First-principles data

According to r2SCAN, Al4ZnAs4S (space group #160) (-3.6% biaxial strain in the (0001) plane) has an atomic volume of 21.1 A^3/atom.

At the CHGNet 0.3.0 (machine-learned potential) level, ordered Ga0.8Al0.2P (space group #119) (at 3 GPa) shows an atomic volume of 20.1 A^3/atom.